First-principles data

PBE0-D3(BJ)//ωB97X-D3(BJ) predicts that the gas-phase ion-pair formation e⁻ + C6H5F → C6H4F⁺ (SMILES Fc1[c]cccc1) + H⁻ + e⁻ (parent molecule: fluorobenzene) (remark: not checked against measurements) has a 0 K thermochemical threshold energy of 13.18 eV.

PBE0-D3(BJ)//ωB97X-D3(BJ) predicts that the gas-phase dissociative ionization e⁻ + Ti(tBu)Cl3 → Ti(tBu)Cl2⁺ + Cl + 2 e⁻ (remark: not checked against measurements) has a 0 K thermochemical threshold energy of 11.30 eV.

rev-vdW-DF2 gives substitutional Mg at the Al site 4.1 Å below the Al/Co-terminated CoAl(110) surface (remark: this method missed its lab check on pure metals) a substitution energy of Mg for Al relative to bulk Mg and bulk Al of 1.47 eV.

HSE06 on r2SCAN geometries predicts that Si3Ge:Ga (P-4m2, [Ga] = 7.5×10²⁰ cm⁻³, 6.25% of Ge sites) (ordered alloy, periodic array of neutral dopants, at the undoped r2SCAN lattice, no spin-orbit coupling) (remark: not checked against measurements) has a folding-corrected band slope dE/dk at the Fermi surface relative to the undoped band's of 1.01, a retained spectral weight (unfolded band, Fermi surface) of 94 %, a contribution of gallium orbitals to the band on the Fermi surface (FS) of 4.9 % and a pre-doping band weight on the replaced atom at E_F of 2.1 %.

harmonic transition-state theory on optB88-vdW//rev-vdW-DF2 gives the reaction Ta((CH3)3CN)(N(CH3)2)2* → Ta((CH3)3CN)(N(CH3)2)* + N(CH3)2* on Al-terminated Al3Ta(110) (remark: the same calculation in rev-vdW-DF2 missed its lab check on barriers) a decadic logarithm of the forward rate coefficient in s⁻¹ at 200 °C of 6.7, a decadic logarithm of the forward rate coefficient in s⁻¹ at 300 °C of 7.9, a decadic logarithm of the forward rate coefficient in s⁻¹ at 400 °C of 8.7 and a lg(k_rev/s⁻¹) at 300 °C, site-normalised, unit coverages of 4.2.

r2SCAN+rVV10 gives GaEt3 adsorbed on bare wurtzite ZnO(10-10) (coverage 0.75 per nm², intact) a surface deformation energy of 0.62 eV, an E_def(adsorbate) of 1.35 eV, an interaction energy of the deformed adsorbate and surface of -4.14 eV and an adsorption energy contribution from nonlocal vdW correlation of -0.65 eV.

scalar-relativistic r2SCAN gives an isolated neutral Li–Ba atom pair (lowest electronic state found, classical scattering by the repulsive part of the potential, by centre-of-mass energy) (remark: not checked against measurements) a momentum-transport cross section for collisions at 100 eV of 2.52 Å², a momentum-transport cross section for collisions at 300 eV of 1.27 Å², a momentum-transport cross section for collisions at 1000 eV of 0.530 Å² and a momentum-transport cross section for collisions at 3000 eV of 0.209 Å².

HSE06 on r2SCAN geometries predicts that an O atom (bonded to 3 Ga; 3.09 Å from the defect) at interstitial H (charge -1; as a hydroxyl; nearest metals Ga at 2.3 Å, Ga at 2.6 Å, Ga at 2.7 Å, In at 2.8 Å and Ga at 3.1 Å) in amorphous oxide of In and Ga in the atomic ratio 1:2 (remark: such values missed their lab check; a learned potential made the glass; metals trap two of the electrons, and in HSE06 such forms are almost never as stable as charge +1; includes a lasting rearrangement of the glass) has an electric quadrupole coupling constant C_Q of the O-17 nucleus of 4.26 MHz.

DD-PBE0 on HSE06 geometries gives a Cl atom occupying an As lattice site (Cl_As) in zinc-blende GaAs (charge +1, spin 1/2, about C3v symmetry, nucleus: Cl with 3 Ga at 2.58 to 2.60 Å, part of the defect, 3.04 Å from the atom with the most spin) (remark: this charge is never the stable one; the isotropic part lacks core polarization) an isotropic part of the ³⁵Cl hyperfine interaction of 135 MHz and an axial part b of the chlorine-35 hyperfine interaction (where A∥ = a + 2b) of 5.90 MHz.

transition-state theory on r2SCAN+rVV10 predicts that the reaction [C2H5S]* + Mo(CO)6 → [C2H5S]Mo(CO)5* + CO at a full inhibitor layer of ethanethiol (bound by EtSH + OH* → C2H5S* + H2O; 4.5 per nm²) on a-Al2O3 (7.2 OH/nm²) (1.11 nm² cell, gas at 10 Pa) (remark: not checked against measurements; one patch of a glass that a learned potential made; the slab has a lower form; with estimated vibrations) has an Arrhenius parameter E_a for the rate constant from the adsorbed state at 250 °C of 1.20 eV, a log10(ν / s⁻¹) of the reaction out of the adsorbed state at 250 °C of 12.8, a lg(k/s⁻¹) for the reaction starting from the adsorbed state, 250 °C of 1.3, a log10(k_rev/s⁻¹) at 250 °C of 8.2 and a log10 of the reactive sticking probability at 250 °C of -11.6.

r2SCAN+rVV10 gives the etch step *ReO3 + *F → ReO3F(g) (the Re is an adatom, and takes F from the terrace) on Re(0001) with 3.8 F per nm² on its terrace (1.05 nm² cell) (remark: the saddle covers only part of the step) a r(Re-F) at the TS, bond formed of 3.64 Å, a Re-F interatomic distance at the saddle point, shorter of two bonds the reaction breaks of 2.83 Å, a Re-F distance at the transition state, a bond that the reaction breaks, longer of two of 3.11 Å and a minimum possible magnitude of the TS imaginary frequency of 111 1/cm.

r2SCAN gives the hcp Ti(0001) / C11b MoSi2(110) junction (listed from the bottom up, matched at 7:3 surface cells, strained by up to 0.5%, each crystal's close-packed rows turned from the last one's by 19°) (remark: an idealized interface) an interfacial layer separation between the bottom Ti and the top MoSi2 of 2.31 Å, a d_min(Ti–Si) across the lower Ti/upper MoSi2 interface of 2.44 Å and a d_min(Ti–Mo) across the lower Ti/upper MoSi2 interface of 2.61 Å.

CCSD(T)//ωB97X-D3(BJ) gives the polar dissociation of an isolated GaH3(CO) molecule to GaH3⁻ and CO⁺ by electron impact (remark: not checked against measurements) a 0 K thermochemical threshold energy of 13.99 eV.

HSE06 ΔSCF on r2SCAN+rVV10 geometries gives a surface Si atom (bonded to 3 Si, and to Al of the adsorbate; 0.3 Å below the adsorbate-free surface's top heavy atom) beside intact adsorbed Al(NMe2)3 on bare Si(100) p(2×2) surface with tilted dimers (coverage 0.85 per nm²) (remark: its lab check passed, but had no case like this) a Si 2p3/2 BE (vs. E_vac of the adsorbate-free surface, one-point calibration to experiment) of 104.05 eV and a Si 2p3/2 BE shift from the substrate signal of -0.24 eV.

harmonic transition-state theory on optB88-vdW//rev-vdW-DF2 predicts that the surface reaction SiH2I2_ads → SiHI2_ads + H_ads on single-crystal Cu(111) (remark: the same calculation in rev-vdW-DF2 missed its lab check on barriers; an adsorbate has partly split; the barrier may be far too high, as the path may not begin at the reactant's lowest pose; it probably has a faster way to split; only an estimate, as no saddle converged; a reactant or product has no intact minimum) has a decadic logarithm of the forward rate coefficient in s⁻¹ at 200 °C of 6.7, a decadic logarithm of the forward rate coefficient in s⁻¹ at 300 °C of 7.9 and a decadic logarithm of the forward rate coefficient in s⁻¹ at 400 °C of 8.7.

PBEsol + transition-state theory with r2SCAN vibrations predicts that Rh2Si [Pnma] (0.2 at.% excess Rh) (remark: the same calculation in r2SCAN missed its lab check on diffusion in compounds; a lower path may exist) has an E_a of the net-transport (non-tracer) diffusivity of Rh along a at 300 °C of 3.72 eV, a log10 of the mass-transport (non-tracer) diffusion coefficient of Rh along the a axis in cm²/s at 100 °C of -49.4, a log10 of the mass-transport (non-tracer) diffusion coefficient of Rh along the a axis in cm²/s at 300 °C of -32.6 and a log10 of the mass-transport (non-tracer) diffusion coefficient of Rh along the a axis in cm²/s at 400 °C of -27.7.

LC-ωPBE-D3(BJ)/SMD//B3LYP-D4 predicts that the aqueous cleavage of the Ti-N bond of Ti(OOH)(OH)2-NHTi(OH)3 (a cluster model of titanium nitride in peroxide) by F⁻ (3 further explicit waters, etchant at 1 mol/L, a path on which the metal first binds the new group) (remark: this method missed its lab check; the change with temperature is unreliable; the metal has fewer neighbors than in many solids, so may react far more easily than its film; the metal may hold too few waters; ωB97M-V's barriers on metals are below measured ones; forms with a further bridge, which can be much lower, were left out) has a log10 k (Eyring, per bond, k in s⁻¹, 80 °C, 1 M etchant) of 5.3.

DLPNO-CCSD(T)/CBS//B3LYP-D4 plus ωB97M-V/SMD solvation gives the aqueous reaction H8N4Si2 (SMILES N[Si]1(N)N[SiH2]N1) + H3PO4 → Si(NH2)2(NHSiH2NH2)(OP(O)(OH)2) (undissociated molecules at 1 mol/L in pure water, no explicit solvent) (remark: checked against only a few measurements) a reaction Gibbs energy Δ_rG at 25 °C of -124.7 kJ/mol.

RPBE//rev-vdW-DF2 gives MoN(PF3)(ad) → Mo(PF3)(ad) + N(ad) on β-Mo2N(001) (Mo/N-terminated) (remark: this method puts whole depositions too far uphill) a reaction energy with each species adsorbed separately of 0.19 eV.

PBEsol predicts that Li2IrGa [F-43m] (r2SCAN structure) has a G/A (ballistic) across (001) of 0.749 ×10¹⁵ S/m², a G/A (ballistic) across (110) of 0.728 ×10¹⁵ S/m² and a G/A (ballistic) across (111) of 0.717 ×10¹⁵ S/m².

HSE06 predicts that an O vacancy with added Cl near the interface of amorphous SiO2 on amorphous InGaZnO4 (model 2) (3.2 Å into the amorphous InGaZnO4 from interface 1) (remark: one site in one model; a nearby site is lower; a lower state of another sort isn't counted; a lower structure may be missing; not checked against measurements) has a binding energy of Cl relative to a free Cl atom (positive if bound), Fermi level at the VBM of amorphous InGaZnO4 of 1.34 eV and an energy released on binding a free Cl atom, with the Fermi level at mid-gap of amorphous InGaZnO4 of 2.65 eV.

HISS predicts that a vacancy of Ga in β-Ga2O3 [C2/m] (on the Ga site with 4 O neighbours at a mean 1.84 Å, net spin 2 μB at charge +1 and 1 μB at charge 0) (remark: the same atoms are lower as another defect; one charge is never the lowest (negative U); the host also self-traps holes; such values missed their lab check) has a luminescence band width at 0 K for capture of a hole by the defect with charge 0 of 0.56 eV.

r2SCAN gives an O atom (bonded to 3 In and 1 Ga; 3.47 Å from the defect) at interstitial H (charge +1; as a hydroxyl; nearest metals Ga at 2.3 Å, In at 2.6 Å, Ga at 2.6 Å, Zn at 2.7 Å and Ga at 2.9 Å) in InGaZnO4 in the amorphous state (remark: such values missed their lab check; a learned potential made the glass) an electric quadrupole coupling constant C_Q of the O-17 nucleus of -1.68 MHz and a quadrupolar asymmetry parameter η_Q of 0.83.

HSE06 ΔSCF on r2SCAN geometries predicts that a F atom occupying an O lattice site (F_O) in anatase TiO2 [I4_1/amd] (charge +1, atom: Ti with 5 O at 1.87 to 1.94 Å and 1 F at 2.20 Å, 2.2 Å from the defect) (remark: such values missed their lab check, which had only other elements) has a Ti 2p binding energy shift with respect to the pristine bulk of 0.19 eV.

detailed balance with unit sticking on r2SCAN+rVV10//rev-vdW-DF2 predicts that Ti(CH3)Cl3 on a C54 TiSi2(131) surface terminated by both Si and Ti atoms (indexed with a < b < c) (remark: the same calculation in rev-vdW-DF2 missed its lab check on binding energies; some starts fell apart, so it may be short-lived) has a log10 k_des (s⁻¹) at 200 °C of -15.0, a log10 k_des (s⁻¹) at 300 °C of -9.1 and a log10 k_des (s⁻¹) at 400 °C of -5.1.

r2SCAN predicts that an O atom (bonded to 2 In and 1 Zn; to 2 In, 1 Ga and 1 Zn without the defect; 2.18 Å from the defect) at an O vacancy holding one H (charge +1; as H on metal; the missing O was bonded to 2 In, 1 Ga and 1 Zn; nearest metals Ga at 1.9 Å, In at 2.4 Å, In at 2.5 Å, Zn at 2.6 Å and In at 3.4 Å) in amorphous indium gallium zinc oxide with an atomic ratio of In:Ga:Zn = 3:1:1 (remark: such values missed their lab check; a learned potential made the glass) has an electric quadrupole coupling constant C_Q of the O-17 nucleus of 4.22 MHz and a quadrupolar asymmetry parameter η_Q of 0.57.

RPBE//r2SCAN+rVV10 gives the reaction Cu* + 2 Cl* + HI(g) → Cu vacancy + CuClI(g) + HCl(g) at a top Cu atom (originally bonded to 4 Cl) on CuCl2 (001) surface (1.67 nm² cell) (remark: r2SCAN+rVV10 missed its lab check on which materials etch; a lower magnetic state may exist; its electronic state is in doubt) an overall reaction energy, normalized per atom removed of 0.81 eV.

transition-state theory on r2SCAN+rVV10 gives MoCl5 adsorbed on a full inhibitor layer of trichloro(propyl)silane (bound by Si(nPr)Cl3 → SiC3H7* + 3 Cl*; 1.3 per nm²) on bare W(110) slab (1.48 nm² cell, gas at 10 Pa) (remark: not checked against measurements; the inhibitors move aside, over an unknown barrier; with estimated vibrations) a log₁₀ of the equilibrium fractional surface coverage of the undissociated molecule at 400 °C, reactions excluded of 0.0.

r2SCAN predicts that a Zn atom (bonded to 4 O; 3.79 Å from the defect) at interstitial H (charge -1; as H on metal; nearest metals Ga at 1.7 Å, Zn at 2.0 Å, Zn at 2.4 Å, Zn at 2.8 Å and Zn at 3.2 Å) in amorphous indium gallium zinc oxide with an atomic ratio of In:Ga:Zn = 2:1:3 (remark: such values missed their lab check; a learned potential made the glass; usually not the lowest form at this charge) has an electric quadrupole interaction constant C_Q(⁶⁷Zn) of 29.2 MHz and a quadrupolar asymmetry parameter η_Q of 0.76.

transition-state theory on rev-vdW-DF2//r2SCAN+rVV10 predicts that bis(cyclopentadienyl)ruthenium adsorbed on a full inhibitor layer of acetylacetone (enol) (bound by Hacac → C5H7O2* + ½ H2; 2.5 per nm²) on bare Ru(0001) slab (1.57 nm² cell) (remark: not checked against measurements; with estimated vibrations) has an E_a(molecular desorption, 250 °C) in the Arrhenius rate law of 0.60 eV, a log10 of the molecular desorption rate constant in s⁻¹ at 150 °C of 9.2, a log10 of the molecular desorption rate constant in s⁻¹ at 250 °C of 10.6 and a log10 of the molecular desorption rate constant in s⁻¹ at 350 °C of 11.5.

CCSD(T)//ωB97X-D3(BJ) gives the gas-phase dissociative ionization e⁻ + HfCl(OH)3 → HfCl(OH)2⁺ + OH + 2 e⁻ (remark: not checked against measurements) a 0 K thermochemical threshold energy of 12.62 eV.

ωB97M(2)//PBE0-D3(BJ) gives the gas-phase reaction YEtCl2 → YCl2 + Et (remark: not checked against measurements) a BDE at 298 K of 268.2 kJ/mol.